crystal; symmetry; case; method; remark; γ_surf [J/m2]
cubic HfW; Pm-3m, no. 221; (110) surface plane, 14.0 Å thin film; r2SCAN; doubtful: it includes the strain energy of another functional's geometry; 2.28